Computed values

Within RPBE on rescaled rev-vdW-DF2 geometries, N diffusion into the Al-terminated RuAl(100) surface (1.4 N atoms/nm², from its most stable site on the surface to that up to 2.15 Å deep) (remark: not checked against measurements) is found to have a ZPE-uncorrected overall barrier of 2.78 eV.
the gas-phase reaction Ru(CH2CHCHCH2)(PhEt) → Ru(CH2CHCHCH2) + PhEt (PhEt: ethylbenzene) was studied in r2SCAN-D4//PBE0-D3(BJ) (remark: not checked against measurements), where its molar reaction enthalpy at 298 K equals 311.4 kJ mol⁻¹.
Within r2SCAN meta-GGA, cubic Laves phase TiCr2 (remark: not checked against measurements) is found to have a ρ₀ × λ, isotropic constant electron mean free path of 13.2 ×10⁻¹⁶ Ω m².
the gas-phase dissociation RhCl(NH2)⁻ → RhCl + NH2⁻ was studied in ωB97M-V//ωB97X-D3(BJ) (remark: not checked against measurements), where its energy of dissociation at 0 K equals 4.11 eV.